We ran r2SCAN meta-GGA on Mg2Pt9Sn (P4/mmm) and found that its ε_2^inter(0.5 eV) is 63, its ε_2^inter(0.75 eV) is 45, its ε_2^inter(1 eV) is 30, its ε_2^inter(1.25 eV) is 26, its ε_2^inter(1.5 eV) is 31 and its ε_2^inter(2 eV) is 35.